Calculated properties

| crystal | space group | case | theory | remark | calculated band gap E$_{g}$ [eV] |
|---|---|---|---|---|---|
| CaGaLiN$_{2}$ | P2$_{1}$/c, monoclinic | - | HSE | - | 3.50 |
| BiIn$_{3}$Te$_{2}$ | P$\bar{3}$m1, trigonal | - | HSE | - | 0.00 |
| pyrochlore yttrium digermanate | Fd$\bar{3}$m, cubic | - | HSE | - | 5.19 |
| Mg2Si2AsP3 | C2 | - | HSE | - | 1.90 |
| ScZn2Ge2 | Cmcm | - | r²SCAN | - | 0.00 |
| In2(CN2)3 | R-3c | start: r²SCAN | GW (G0W0 from r²SCAN) | - | 4.26 |
| F$_{6}$TeZn | R$\bar{3}$, rhombohedral | - | HSE | - | 4.97 |
| BaGa$_{2}$Mg$_{2}$N$_{4}$ | Cm, monoclinic | - | r²SCAN+rVV10 | - | 2.51 |
| BeK$_{2}$O$_{2}$ | P2$_{1}$/c, monoclinic | - | r²SCAN | - | 3.72 |
| orthorhombic Ho₈Ni₁₆Al₄₀C | Fmmm | spin-paired calculation | r²SCAN | 4f levels left out | 0.00 |
| BeCd$_{3}$Te$_{4}$ | I$\bar{4}$2m, tetragonal | - | r²SCAN | - | 1.63 |
| Cu5O2(AsO4)2 | P-1 | - | r²SCAN+U+rVV10 | - | 1.61 |
| GeO$_{32}$Si$_{7}$Sr$_{16}$ | P1, triclinic | - | r²SCAN0 | - | 7.48 |
| Mg2CdS3 | Fdd2 | - | r²SCANh | - | 3.68 |
| Mg56SnSi7N48 | F222 | - | HSE | - | 2.72 |
| BaYCuS3 | Cmcm | - | DD-r²SCANH with spin-orbit coupling | - | 2.50 |